Calculated properties

Compound, Space group, System, Functional, Remark, Result, experiment
bismuth(III) sulfide (Bi2S3), R-3m, -, PBE0, -, calculated direct band gap 1.716 eV, Bi2S3 (Pnma): smallest direct gap 1.7 eV (electrodeposited film)
SnCdSeTe, -, 2D form, LDA, doubtful, WF 4.71 eV, -
Mn2SeO4, Fddd, -, r2SCAN, -, magnetic moment per atom 0.00 Bohr magnetons per atom, -
Si3Ge3N8, Pm, -, PBE, -, CBM effective mass 0.37 m_0, -